| formula | space group | system | method | result |
|---|---|---|---|---|
| BaVAsO6 | P312 | - | SevenNet-0 (machine-learned potential) | K0 90 GPa |
| NbIr | P4/mmm | Ir-site Ni, 1 of 16 replaced | DFT-r2SCAN | a-axis lattice constant 2.853 Å; c 3.870 Å; mean dopant-site bond length (CN = 12) 2.799 Å; change in average atomic volume -0.584 % |